Computed values

According to r2SCAN shifted to the HSE06 gap with spin–orbit coupling, Cd₄MgTe₅ [R3m, rhombohedral] has a computed onset above band gap of 0.11 eV, an onset of direct absorption at 10 per μm of 2.88 eV, a direct absorption at 589 nm of 3.5 per μm and an efficiency of an ideal solar cell 0.5 μm thick by direct absorption of 27.8 %.
At the r2SCAN shifted to the HSE06 gap level, IrHgTlF₆ [P3̄1c, trigonal] shows a computed onset above band gap of 0.22 eV, an onset of direct absorption at 10 per μm of 2.58 eV, a direct absorption at 589 nm of 0.00 per μm and an efficiency of an ideal solar cell 0.5 μm thick by direct absorption of 8.5 %.